First-principles data

We ran DFT-HSE06 on YScO₃ (P6₃/mmc, no. 194) (+1.6% [11̄00] uniaxial strain, lateral dimensions fixed) and found that its calculated band gap is 4.9 eV. Experimentally, YScO3 (amorphous) has a band gap of 6.0 eV (film).